DFT results

Q: What does r2SCAN give for B20 AlPt (#198)?
A: The mean density of states in a window of roughly ±0.4 eV centred on E_F is 0.221 states/eV per atom.

Task: estimate the PBEsol result for Rh7W (#225).
Answer: mean density of states in a window of roughly ±0.4 eV centred on E_F 1.062 states/eV per atom

Task: estimate the HSE06 result for YNi2Zn3 (P6/mmm).
Answer: mean density of states in a window of roughly ±0.4 eV centred on E_F 0.447 states/eV per atom

Task: estimate the r2SCAN+SOC result for Sb substituting for Bi in BiNi2ZrSc4 (#69) (substituted fraction x = 1/4).
Answer: mean density of states in a window of roughly ±0.4 eV centred on E_F 0.948 states/eV per atom